Calculations on As on W's site in 2H-WS2 (space group P63/mmc) with G₀W₀@r2SCAN + r2SCAN+rVV10 relaxation energies (remark: not converged with the cell's size; not checked against measurements) yield an acceptor level (0/-1) above E$_{v}$ of 0.44 eV.
Calculations on an In atom (bonded to 5 O; to 6 O without the defect; 2.73 Å from the defect) at an O vacancy (charge +2; the missing O was bonded to 2 In and 1 Ga; nearest metals Ga at 1.7 Å, In at 2.5 Å, In at 2.7 Å, Zn at 3.1 Å and In at 3.4 Å) in low-density amorphous structure of InGaZnO$_{4}$ at 4.75 grams per cubic centimetre with r2SCAN (remark: not checked against measurements; a learned potential made the glass; without the cell's charged background, about 0.2 eV higher per unit of positive charge; with the core hole its sign may differ) yield an initial-state ΔBE(In 1s) vs. the In mean in the defect-free film of 0.28 eV and an initial-state indium 1s core-electron binding energy minus that of the same atom without the defect of 0.45 eV.
Calculations on interstitial H near the interface of Si4O5N2 on Si(001) (0.5 Å into the amorphous Si4O5N2 from interface 1, bonded to 1 Si at charge +1, bonded to 1 Si at charge -1, Fermi level at the VBM of Si, against H2 molecules) with HSE06 (remark: one site in one model; a lower state of another sort isn't counted; the H stays a proton, with its electrons on the stack's own atoms; not converged with the cell's size; not checked against measurements) yield a defect formation energy E$_{f}$ for q = 0 of 1.02 eV.
With r2SCAN+rVV10, we obtain for a single Ag atom on free-standing graphene with a double vacancy in its 555-777 reconstruction (at the highest point of the minimum-energy path through the sheet) (remark: the spin state depends on the k-mesh) a Hirshfeld magnetic moment of Ag of 0.06 μ_B and a total magnetisation of 1 μ_B.
Calculations on a Zn atom (neighbours O at 1.98, 2.01, 2.06 and 2.11 Å; nearest metal In at 2.97 Å; 2.02 Å from the defect) at an O vacancy (charge +1; the missing O was bonded to 2 Ga and 1 Zn; nearest metals Ga at 1.7 Å, Zn at 2.0 Å, Ga at 2.3 Å, Zn at 3.0 Å and In at 3.1 Å) in amorphous In-Ga-Zn-O (In:Ga:Zn = 2:1:2) with r2SCAN (remark: a learned potential made the glass; it may ionize in a larger cell; this form is never the stable one in HSE06) yield a s contribution to the local spin moment in the PAW sphere of 0.005 electrons, a p-orbital spin population in the atom's PAW sphere of 0.009 electrons and an on-site d spin population (PAW sphere) of 0.011 electrons.
With optB86b-vdW, we obtain for an antiparallel SnSe$_{2}$ homobilayer switching from AbC AcB to AbC BaC stacking by interlayer sliding (compressed along the stacking direction at 2 GPa, stacking written bottom first, anions in caps) (remark: not checked against measurements; sensitive to the choice of valence shells) a shear domain wall energy γ$_{DW}$ from the Frenkel-Kontorova model of 1.097 eV/nm, a tensile domain wall energy (Frenkel-Kontorova model) of 1.777 eV/nm and a Frenkel–Kontorova soliton width for a tensile wall of 3.52 nm.
With LAK, we obtain for ZrCuSiP (space group P4/nmm) (r2SCAN-optimized geometry) a Fermi velocity averaged over the Fermi surface of 7.15 ×10⁵ m/s.
With PBE0-D3(BJ)//ωB97X-D3(BJ), we obtain for the gas-phase ion-pair formation e⁻ + Zr(NMe2) → Zr⁺ + NMe2⁻ + e⁻ (remark: not checked against measurements; a ground state's spin is unsure; an atom's spin-orbit lowering may be too small) a 0 K thermochemical threshold energy of 9.43 eV.
Calculations on the rutile modification of TiO$_{2}$ ((110) film clamped to the lattice of WO2, space group Imma, the ideal rutile cell's axes a ≤ b, single domain at 0 K and fixed strain) with LDA (remark: the same calculation in r2SCAN+rVV10 missed its lab check; undoped rutile TiO2 comes out much too soft) yield an avg. static dielectric constant κ of 57.5, a static out-of-plane permittivity of 58.1, an ε$_{a}$(0) of 44.5, a static permittivity in the b direction of 44.5 and a static dielectric constant along c of 83.6.
Calculations on the reaction cyclo[CH(O)CHCH2CHCHCH]* → cyclo[CCH(O)CHCHCHCH2]* + H* on Rh(211) with optB88-vdW//rev-vdW-DF2 (remark: the same calculation in rev-vdW-DF2 missed its lab check) yield an activation barrier relative to the adsorbed reactant of 0.60 eV.
Calculations on the $\mathrm{Si_{Ga}}$ defect in wurtzite GaN (space group P6$_{3}$mc) (q = +1) with HSE06 yield an on-site spring constant k$_{min}$ of silicon in the most compliant direction of 29.3 eV/Å², an on-site IFC of Si (intermediate axis) of 30.5 eV/Å² and a maximum principal value of the onsite force-constant tensor Φ$_{ii}$ of the silicon atom of 30.5 eV/Å².
With PBEsol (partly with r2SCAN force constants) + T-matrix and Boltzmann transport, we obtain for the $\mathrm{Pb_{Al}}$ defect in wurtzite AlN (space group P6$_{3}$mc) (q = +1, defect density 1×10²⁰ cm⁻³, without phonon-carrier scattering) (remark: the same calculation in r2SCAN missed its lab check on dopants that give free carriers; from a small supercell, whose images affect the defect strongly) an average phonon-defect scattering rate at 2 THz due to the mass difference only of 14 ns⁻¹, an average phonon-defect scattering rate at 3 THz due to the mass difference only of 370 ns⁻¹, an average phonon-defect scattering rate at 4 THz due to the mass difference only of 330 ns⁻¹, an average phonon-defect scattering rate at 6 THz due to the mass difference only of 68 ns⁻¹, an average phonon-defect scattering rate at 8 THz due to the mass difference only of 65 ns⁻¹ and an average phonon-defect scattering rate at 12 THz due to the mass difference only of 74 ns⁻¹.
Calculations on the Ag + Cs system (two neutral atoms in free space) (lowest electronic state found, relative to the separated-atom limit) with scalar-relativistic r2SCAN (remark: not checked against measurements) yield a two-body interaction energy at 0.8 Å separation of 719.3 eV, a two-body interaction energy at 0.9 Å separation of 457.1 eV, a two-body interaction energy at 1 Å separation of 287.8 eV, a two-body interaction energy at 1.1 Å separation of 182.3 eV, a two-body interaction energy at 1.2 Å separation of 116.9 eV and a two-body interaction energy at 1.3 Å separation of 76.12 eV.
With rev-vdW-DF2, we obtain for SiI$_{4}$(a) → SiI$_{3}$(a) + I(a) on NiSi(111)-Ni/Si (remark: the saddle is mainly another motion than the bond's breaking) a Si-I bond length in the transition state (breaking bond) of 2.48 Å, a magnitude of the TS imaginary frequency with the slab atoms held fixed of 4 cm-1, a net charge on the adsorbate at the saddle point (Bader partitioning) of -0.14 e and a zero-point energy correction to the forward activation energy of -0.01 eV.
With LDA, we obtain for zinc blende Al0.75Sc0.25N with Be on 18.8% of the cation sites and compensating vacancies on 6.25% of the N sites (stress-free, one quasi-random Al27Sc12Be9N45 cell) (remark: not checked against measurements) a total energy difference with respect to the wurtzite phase of 74.4 meV per formula unit.
Calculations on the reaction PhCOOH → C7H5O2* + H* (by O-H scission, opening one of the surface's Si-O bonds; PhCOOH = benzoic acid) on amorphous SiO2 with 4.1 OH per nm² (1.45 nm² cell) with ωB97M-V//r2SCAN+rVV10 (remark: not checked against measurements; one patch of a glass that a learned potential made; the slab has a lower form) yield an energy of the adsorbed products relative to the separated reactants of -0.54 eV.
With r2SCAN+rVV10, we obtain for the band of the antisymmetric N-C stretch of CH3 bonded to N (mixed with the skeletal bend at Hf bonded to three N and three Ru; one mode per cell) at the reacting site after the step Hf(NMe2)4 → Hf(NMe2)3* + NMe2* on bare Ru(0001) (1.0 nm² cell) (remark: not checked against measurements; the product may have lower forms) an I$_{IR}$ per cell (E ⊥ surface) of 3.8 km/mol.
With r2SCAN+rVV10, we obtain for MeOH adsorbed on amorphous Al2O3 with 7.2 OH per nm² (non-dissociative adsorption, θ = 0.90 nm⁻²) (remark: one small patch, and a learned potential made the glass; the surface is metastable, as it has a lower form) a Q$_{Bader}$(adsorbate), net of 0.00 e and a vacuum level shift ΔE$_{vac}$ due to adsorption of -0.65 eV.
With HSE06 on r2SCAN geometries, we obtain for an O atom (bonded to 2 In and 1 Ga; 2.69 Å from the defect) at interstitial H (charge +1; as a hydroxyl; nearest metals Zn at 2.4 Å, In at 2.6 Å, Ga at 2.7 Å, In at 3.1 Å and In at 3.1 Å) in amorphous In-Ga-Zn oxide (In:Ga:Zn = 3:1:1) (remark: such values missed their lab check; a learned potential made the glass; the sign means little, as η is near 1) a nuclear quadrupole coupling constant C_Q of ¹⁷O of 4.80 MHz.
With rev-vdW-DF2, we obtain for Ni in place of one Co atom 0.9 Å below the Co/Si-terminated CoSi(100) surface a height of the nickel atom over the uppermost atoms of the pristine surface of -0.82 Å, a distance of Ni from the ideal lattice position of 0.05 Å, a nearest-neighbor Ni–Si distance of 2.35 Å, a nearest-neighbor Ni–Co distance of 2.66 Å, a Ni Bader charge of -0.35 e and a largest atomic displacement in the host lattice of 0.07 Å.
Calculations on MeSH adsorbed on diamond(100)-(2×1), with one H on each dimer atom (non-dissociative adsorption, θ = 0.99 nm⁻²) with RPBE-D3//r2SCAN+rVV10 (remark: not checked against measurements) yield an electronic adsorption energy ΔE$_{ads}$, exothermic negative of -0.26 eV.
With LDA, we obtain for tetragonal (P42/nmc) HfO2 with Ti on 3.12% of the cation sites (stress-free, one quasi-random Hf31TiO64 cell) (remark: not checked against measurements) an average high-frequency dielectric constant ε$_{∞}$ of 5.27.
With B2GP-PLYP-D3(BJ)//ωB97X-D3(BJ), we obtain for H⁻ production by DEA to gas-phase PHF$_{2}$ with PF$_{2}$ as the neutral fragment (remark: not checked against measurements) a 0 K thermochemical threshold energy of 2.55 eV.
With DD-RSH-CAM, we obtain for the $\mathrm{Ti_{i}}$ defect in trigonal YOF (remark: a lower state may be missing; this method missed its lab check on levels) an emission bandwidth at 300 K for electron capture by a center of charge +3 of 0.76 eV.